compound, space group, theory, result
CsCe2CuTe4, "Cmcm, no. 63", r2SCAN+rVV10, EFG tensor eigenvalue V_zz for Cs -2.58 ×10²¹ V/m²; EFG asymmetry parameter η at the Cs site 0.14; Cs quadrupolar coupling constant C_Q (absolute value) 0.214 MHz; Cs NQR frequency ν_NQR (highest line) 0.046 MHz; EFG tensor eigenvalue V_zz for Cu -1.99 ×10²¹ V/m²; EFG asymmetry parameter η at the Cu site 0.74
Y2Ni7Zn3, P2/m, r2SCAN, intensity reflection coefficient at 450 nm 56 %; intensity reflection coefficient at 550 nm 62 %; intensity reflection coefficient at 633 nm 62 %; intensity reflection coefficient at 650 nm 62 %
BaCu(TeO3)2, "C2/c, no. 15", r2SCAN, Pugh's ratio B/G 2.26; longitudinal sound velocity v_L 3.55 km s⁻¹; sound velocity v_T (shear mode) 1.87 km s⁻¹; Debye sound velocity v_D 2.09 km s⁻¹; T_Debye 239 K; minimum lattice contribution to the thermal conductivity 0.59 W/(m K)
Ti3NiGa2, "P4/mmm, no. 123", r2SCAN, average Ti Bader charge 1.07 e; average Ni Bader charge -1.27 e; average Ga Bader charge -0.97 e